Computed values

With r2SCAN with HSE06 band edges, we obtain for Sn vacancy in pyrite-type SnO2 (Pa-3) (remark: further charges may be stable) a unpaired electrons (charge +4) of 0.00, a unpaired electrons (charge +3) of 1, a unpaired electrons (charge +2) of 0.00, a unpaired electrons (charge 0) of 2 and a unpaired electrons (charge -4) of 0.00.

With r2SCAN with HSE06 band edges, we obtain for vanadium incorporated on the titanium sublattice in rutile TiO$_2$ a unpaired electrons (charge +1) of 0.00, a unpaired electrons (charge 0) of 1, a unpaired electrons (charge -1) of 2 and a unpaired electrons (charge -2) of 3.

With r2SCAN with HSE06 band edges, we obtain for Zr on Y's site in YAlO3 (Pnma) a unpaired electrons (charge +1) of 0.00, a unpaired electrons (charge 0) of 1, a unpaired electrons (charge -1) of 2 and a unpaired electrons (charge -2) of 3.

With r2SCAN+rVV10 with HSE06 band edges, we obtain for nitrogen incorporated on the oxygen sublattice (N$_{O}$) in In$_2$MoO$_4$(TeO$_3$)$_2$ (P2$_1$/c, no. 14) (Wyckoff 4e, x = 0.08, y = 0.05, z = 0.33) a unpaired electrons (charge +1) of 0.00, a unpaired electrons (charge 0) of 1 and a unpaired electrons (charge -1) of 0.00.